First-principles data

Task: estimate the r2SCAN result for CrSi2-type TaGe2.
Answer: mass density 11.26 g cm⁻³, ΔE vs. competing phases 26 meV per atom, E_coh 5.44 eV/atom and DOS at the Fermi level 0.39 per eV per atom
Experiment gives TaGe2 (P6222) a density of 11.392 g/cm³ (CrSi2 type, X-ray density).

Task: estimate the r²SCAN+rVV10 with HSE06 band edges result for RhF3(01-12) [R-3c] on Nb2O5(100) [C2/c].
Answer: hole barrier from RhF3 into Nb2O5 0.767 eV and electron barrier from Nb2O5 into RhF3 -0.137 eV

Task: estimate the r²SCAN+rVV10 with HSE06 band edges result for the HfNI/antimonene vdW heterojunction.
Answer: electron barrier from antimonene into HfNI -0.516 eV

Task: estimate the r²SCAN+rVV10 with HSE06 band edges result for the WS2/HgI2 vdW heterojunction.
Answer: electron barrier from HgI2 into WS2 0.0786 eV

Q: What does r²SCAN+rVV10 give for Ag3Sn(100) [Pmmn] on an AlN(10-10) [P6_3mc] substrate (remark: this method failed a lab check: work of separation)?
A: The work of separation W_sep is 1.58 J m-2.

Q: What does r²SCAN+rVV10 with HSE06 band edges give for I-42d MgGeP2(001) on Pm-3m SrTiO3(100), fit 2?
A: The hole barrier from MgGeP2 into SrTiO3 is 2.90 eV and the electron barrier from SrTiO3 into MgGeP2 is 1.65 eV.

Q: What does r2SCAN give for Hf dissolved in Al at 450 K?
A: The lattice volume expansion per solute atom is 7.57 Å3.

Task: estimate the r²SCAN+rVV10 result for MoTe2(0001) [P6_3/mmc] on an AlInAs2(001) [P-4m2] [zincblende (100)] substrate.
Answer: work of separation W_sep 0.336 J m-2, shortest interfacial contact distance 3.21 Å and interfacial dipole -0.366 eV

Q: What does r²SCAN+rVV10 give for P63/mmc LiNbO2(0001) on P4/nmm Ba2OTe(001)?
A: The work of separation W_sep is 0.848 J m-2, the shortest interfacial contact distance is 2.55 Å and the interfacial dipole is -1.41 eV.

Q: What does r²SCAN+rVV10 with HSE06 band edges give for TlBr(100) [Pm-3m] on Cu2ZnSnS4(100) [I-4]?
A: The hole barrier from TlBr into Cu2ZnSnS4 is -0.475 eV and the electron barrier from Cu2ZnSnS4 into TlBr is 0.0463 eV.

Q: What does r²SCAN+rVV10 with HSE06 band edges give for Fm-3m ErAs(100) on Pnma GeSe(001) (remark: this method failed a lab check: a barrier's change between two metals on one substrate; 4f levels left out)?
A: The n-type barrier height is 0.650 eV and the p-type barrier height is 0.682 eV.

Task: estimate the r²SCAN+rVV10 result for NiSi(011) [Pnma] on a Mo2B(211) [I4/mcm] substrate.
Answer: work of separation W_sep 3.92 J m-2, shortest interfacial contact distance 2.10 Å and ΔΦ (NiSi relative to Mo2B) 0.0313 eV

Task: estimate the r²SCAN+rVV10 with HSE06 band edges result for PbBr2(001) [Pnma] on Al2O3(0001) [R-3c].
Answer: hole barrier from PbBr2 into Al2O3 0.685 eV and electron barrier from Al2O3 into PbBr2 -4.00 eV

Task: estimate the r²SCAN+rVV10 result for NdCd(111) [Pm-3m] on a Sb2TeSe2(0001) [R3m] substrate (remark: this method failed a lab check: work of separation).
Answer: work of separation W_sep 2.27 J m-2

Q: What does r²SCAN+rVV10 give for BaTe2(112) [I4/mcm] on a VFeSb(110) [F-43m] substrate?
A: The work of separation W_sep is 1.93 J m-2, the shortest interfacial contact distance is 2.51 Å and the interfacial dipole is -0.521 eV.

Task: estimate the r²SCAN+rVV10 result for Ag(111)/WO3(−101).
Answer: metal–substrate distance 1.72 Å

Q: What does r²SCAN+rVV10 give for R-3c Ba3W2O9(01-12) on Fm-3m HfO2(110)?
A: The work of separation W_sep is 0.905 J m-2, the shortest interfacial contact distance is 2.13 Å and the interfacial dipole is -0.439 eV.

Task: estimate the r2SCAN result for Zn2SiO4 (I-42d).
Answer: formation enthalpy -2.25 eV/atom
Experimentally, Zn2SiO4 (R-3) has a formation enthalpy of -1636.7 kJ/mol (298 K).

Q: What does r2SCAN give for Zr2Al (I4/mcm)?
A: The mean atomic volume is 21.0 Å³ per atom.

Task: estimate the PBEsol result for Sc6Fe2Pb (Immm).
Answer: net magnetization 0.00 μ_B/atom

Q: What does r²SCAN+rVV10 give for GaP(110) [F-43m] on an Au2O3(010) [Fdd2] substrate, lattice match 3?
A: The work of separation W_sep is 2.24 J m-2, the shortest interfacial contact distance is 1.60 Å and the interfacial dipole is -1.19 eV.

Task: estimate the r2SCAN result for Hf0.7Sc0.3O1.85/GaN (remark: a learned potential made the glass).
Answer: gate dielectric density 7.63 g cm⁻³ and ion-clamped dielectric constant of the insulator 4.12

Q: What does r²SCAN+rVV10 with HSE06 band edges give for SrCaSn(100) [Pnma] on Zr3GeO8(001) [I-42m]?
A: The hole barrier from SrCaSn into Zr3GeO8 is 3.90 eV and the electron barrier from Zr3GeO8 into SrCaSn is -1.19 eV.

Q: What does r²SCAN+rVV10 give for NbAu2(11-20) [P6/mmm] on a BN(100) [F-43m] substrate (remark: this method failed a lab check: work of separation)?
A: The work of separation W_sep is 2.87 J m-2.

Q: What does r²SCAN+rVV10 give for Li2S(110) [Fm-3m] on an InSb(110) [F-43m] substrate?
A: The work of separation W_sep is 0.258 J m-2, the shortest interfacial contact distance is 2.76 Å and the interfacial dipole is -0.438 eV.

Q: What does r²SCAN+rVV10 with HSE06 band edges give for GeTe(111) [Fm-3m] on ZnS(10-10) [P6_3mc] [4H polytype]?
A: The hole barrier from GeTe into ZnS is 1.70 eV and the electron barrier from ZnS into GeTe is -1.46 eV.

Q: What does r2SCAN give for the (110) La3GaO6 surface (Cmc2_1)?
A: The surface energy per unit area is 0.87 J m-2.

Task: estimate the r²SCAN+rVV10 with HSE06 band edges result for CuGaS2(110) [I-42d] on Ca2Ge(011) [Pnma].
Answer: hole barrier from CuGaS2 into Ca2Ge -1.66 eV and electron barrier from Ca2Ge into CuGaS2 -0.175 eV

Q: What does r²SCAN+rVV10 with HSE06 band edges give for a Cu(100) [Fm-3m]/Cs2S(100) [Pnma] stack (remark: this method failed a lab check: a barrier's change between two metals on one substrate)?
A: The n-type barrier height is 2.77 eV and the p-type barrier height is 0.444 eV.

Task: estimate the r2SCAN result for ZrO2 covered by Sc3Zn (remark: a learned potential made the glass).
Answer: electrode work function (WF) after interface cleavage 3.15 eV and rigid work of separation 4.74 J m-2

Task: estimate the r²SCAN+rVV10 with HSE06 band edges result for CaO(100) [Fm-3m] on CdS(10-10) [P6_3mc].
Answer: hole barrier from CaO into CdS -1.10 eV and electron barrier from CdS into CaO 2.02 eV

Q: What does r²SCAN+rVV10 give for Pbcn Mo2C(010) on P-3m1 Cs2PtC2(11-20) (remark: this method failed a lab check: work of separation)?
A: The work of separation W_sep is 1.29 J m-2.